Formula & System & Functional & Remark & ⁷¹Ga quadrupolar coupling constant C_Q [MHz] & η$_Q$ \\
\hline
a-InGaZnO$_4$ at a low density of 4.75 g/cm³ & Ga atom (bonded to 4 O; 3.39 Å from the defect) at an O vacancy (charge 0; the missing O was bonded to 1 In, 1 Ga and 1 Zn; nearest metals Ga at 1.5 Å, In at 1.9 Å, Zn at 2.2 Å, Ga at 3.3 Å and Ga at 3.4 Å) & r2SCAN & such values missed their lab check; a learned potential made the glass & 32.5 & 0.51 \\